Calculated properties

TiAl2 (space group Cmmm, no. 65), off-stoichiometric with 0.2 at% extra Ti, axes chosen so that a < b by PBEsol + dilute-defect thermodynamics (remark: the same calculation in r2SCAN missed its lab check on diffusion in compounds) => c-axis effective activation energy for diffusion mediated by Al vacancies at 300 °C, E_f + E_m 2.42 eV, effective activation energy for diffusion along c via the Al antisite-vacancy pair at 300 °C (formation + migration) 7.11 eV, effective activation energy for diffusion along c via the Ti antisite-vacancy pair at 300 °C (formation + migration) 2.57 eV, c-axis effective activation energy for diffusion mediated by Al interstitials at 300 °C, E_f + E_m 4.34 eV
diamond-cubic Ge (space group Fd-3m), B on Ge's site next to P on Ge's site, at the measured lattice, charge 0, atom: Ge with 1 P at 2.45 Å and 3 Ge at 2.46 to 2.49 Å, 2.4 Å from the defect by r²SCAN => Ge Bader charge q (ground state) 0.15 e, change in Ge Bader charge relative to the perfect crystal 0.15 e
zinc blende GaN with Zn on 16.7% of the cation sites and Hf on 16.7% of the cation sites, stress-free, one quasi-random Ga32Zn8Hf8N48 cell by HSE06 on r2SCAN+rVV10 geometries (remark: not checked against measurements) => VBO vs. wurtzite phase, anion-site alignment -0.36 eV, ΔE_c relative to wurtzite (anion-aligned) -0.10 eV
Si (space group Fd-3m, no. 227), Sb on Si's site at the extrinsic stacking fault on (111), defect charge +1, its bulk site taken as zero by HSE06 on r2SCAN geometries (VASP) (remark: not checked against measurements) => segregation energy in a cubic-stacked layer 1.2 Å from the fault centre 0.000 eV, E_site at d = 2.0 Å from the fault center (hexagonal layer) -0.045 eV